formula & symmetry & case & functional & remark & surface energy γ [J m⁻²] \\
\hline
Be2Ge3O8 & C2/m & (100) surface & r2SCAN meta-GGA & - & 0.63 \\
(1 0 2)-oriented alpha-LaS$_{2}$ surface & P2$_{1}$/c, monoclinic & - & r²SCAN+rVV10 & - & 0.81 \\
(1 0 2)-oriented In$_{2}$PN surface & I$\bar{4}$2d, tetragonal & - & r2SCAN meta-GGA & - & 0.95 \\
(6 1 1)-oriented Th3P4-type Th$_{3}$As$_{4}$ surface & - & - & r2SCAN meta-GGA & may be polar & 1.22 \\